First-principles data

GGA-PBEsol gives the (010) α-F2Pb surface (7.7 Å film) a mean nearest-neighbour (NN) spacing of 2.325 Å, a height difference between the highest and lowest nuclei in the film of 6.186 Å and a shortest interatomic contact of 2.266 Å. GGA-PBEsol predicts that the (110) BCoFe surface (Fmmm) (3.5 Å film) has a mean nearest-neighbour (NN) spacing of 1.957 Å, a height difference between the highest and lowest nuclei in the film of 2.450 Å and a shortest interatomic contact of 1.825 Å. GGA-PBEsol gives the (101) CuO surface (P42/mmc) (5.0 Å film) a mean nearest-neighbour (NN) spacing of 1.837 Å, a height difference between the highest and lowest nuclei in the film of 3.487 Å and a shortest interatomic contact of 1.813 Å. GGA-PBE gives the (010) CHfN2Zr2 surface (Imm2) (4.6 Å film) a mean nearest-neighbour (NN) spacing of 2.215 Å, a height difference between the highest and lowest nuclei in the film of 2.375 Å and a shortest interatomic contact of 2.171 Å. GGA-PBEsol predicts that the (100) MnP2Ru surface (Pmn21) (5.9 Å film) (remark: doubtful) has a mean nearest-neighbour (NN) spacing of 2.227 Å, a height difference between the highest and lowest nuclei in the film of 4.549 Å and a shortest interatomic contact of 2.135 Å. GGA-PBE predicts that the (11-20) Pb4S2SeTe surface (R3m) (11.0 Å film) has a mean nearest-neighbour (NN) spacing of 2.803 Å, a height difference between the highest and lowest nuclei in the film of 9.303 Å and a shortest interatomic contact of 2.624 Å. PBE+D3(BJ) gives a 2D slab of 3R-S2W (R3m) (3 layers) a mean nearest-neighbour (NN) spacing of 2.409 Å, a thickness d from the bottommost to the topmost atom of 15.27 Å and a mean spacing of neighbouring layers of 6.060 Å. GGA-PBE predicts that the (010) ordered Mg0.75Zn0.25O surface (C2/m) (7.6 Å film) has a mean nearest-neighbour (NN) spacing of 2.047 Å, a height difference between the highest and lowest nuclei in the film of 6.005 Å and a shortest interatomic contact of 1.987 Å.